{"compound": "trigonal Sn5Ge6C", "space_group": "P3m1", "method": "r2SCAN meta-GGA", "atomic volume [Å³ per atom]": 26.1}
{"compound": "rhombohedral Ta5Al2C3", "space_group": "R-3m", "method": "DFT (PBEsol)", "atomic volume [Å³ per atom]": 13.5}